DFT results

InSe (space group I-42d) | DFT-r2SCAN | net magnetic moment μ 0.00 μB per atom
ZrSn$_2$O$_6$ (space group Cmmm) | DFT-r2SCAN | net magnetic moment μ 0.00 μB per atom
ThPtSn (space group P6$_3$mc) | DFT-r2SCAN | net magnetic moment μ 0.00 μB per atom
MoRe$_3$Al$_2$B$_4$ (space group Amm2) | DFT-r2SCAN | net magnetic moment μ 0.00 μB per atom
Ba$_2$AlH$_7$ (space group C2/c) | r2SCAN+rVV10 | net magnetic moment μ 0.00 μB per atom
LiAgO2 (space group Pnma) | r2SCAN+rVV10 | net magnetic moment μ 0.00 μB per atom
ThMoSi (space group P4/nmm) | r2SCAN+rVV10 | net magnetic moment μ 0.00 μB per atom
Mo3Al2C (space group P4132) | DFT-r2SCAN | net magnetic moment μ 0.00 μB per atom